Computed values

[DFT (r2SCAN)] SmIrIn2 in Cmcm, orthorhombic: N(EF) including spin-orbit coupling = 0.57 per eV per atom